Task: estimate the r2SCAN+SOC result for Cu2 P2 Zr1 (space group P3̄m1, trigonal) (+1.5% uniaxial strain along [0001]).
Answer: V/N 15.5 Å³ per atom

Task: estimate the DFT (PBEsol) result for In1 Lu1 Mg2 Y2 (space group P3̄m1, trigonal).
Answer: DOS near E_F (about ±0.4 eV) 0.799 states/eV per atom, arithmetic mean of the Voigt and Reuss shear moduli 31.10 GPa, Young's modulus (Voigt–Reuss–Hill average) 77.98 GPa, elastic tensor component C11 114.9 GPa, elastic tensor component C12 31.18 GPa and elastic tensor component C13 15.31 GPa

Task: estimate the DFT-LDA result for Ag1 Sn1 Zn1 (space group P6₃mc, hexagonal).
Answer: V/N 21.7 Å³ per atom

Task: estimate the DFT (PBEsol) result for Ge1 H1 In1 Sr1 (space group P3m1, trigonal).
Answer: V/N 21.1 Å³ per atom

Task: estimate the AM05 result for ordered TaGe₀.₅Si₁.₅ (space group P4/nmm, tetragonal) (remark: doubtful: it includes the strain energy of another functional's geometry).
Answer: formation enthalpy -0.48 eV per atom

Q: What does r2SCAN meta-GGA give for Ba2Nb2O7 (space group C2/m) (+3% uniaxial strain along [010])?
A: The unit-cell edge length a is 7.931 Å, the lattice constant b is 10.82 Å, the length of lattice vector c is 5.396 Å, the density ρ is 4.208 g/cc, the ⟨d_NN⟩ is 1.993 Å and the smallest first-neighbour distance of oxygen is 1.827 Å.

Task: estimate the DFT (PBEsol) result for As1 B5 N3 P1 (space group Imm2, orthorhombic).
Answer: bulk modulus K 250 GPa

Q: What does DFT (PBEsol) give for NaNbO3 (space group R3m)?
A: The low-frequency dielectric constant is 67.1.
Measurements on NaNbO3 (Pbcm) find a static permittivity of 209 (approximate value).

Q: What does DFT (PBEsol) give for pentacopper silicide (Cu₅Si) (space group P6̄2m, hexagonal) (-1% uniaxial strain along [11-20])?
A: The DOS near E_F (about ±0.2 eV) is 0.311 states/eV per atom, the ΔE vs. the undeformed cell is 0.554 meV per atom and the applied uniaxial stress (σ > 0 for tension) is -1.438 GPa.

Task: estimate the r2SCAN meta-GGA result for Al4 In2 P3 Sb3 (space group P3m1, trigonal) (-2% biaxial strain in the (11-20) plane).
Answer: V/N 25.8 Å³ per atom

Task: estimate the r2SCAN meta-GGA result for strontium zirconate (SrZrO₃) (space group Imma, orthorhombic).
Answer: calculated minimum vertical band gap 4.239 eV

Q: What does N12 give for As2 Eu1 Ni1 V1 (space group I4̄m2, tetragonal)?
A: The total magnetic moment per atom is 1.56 μB/atom.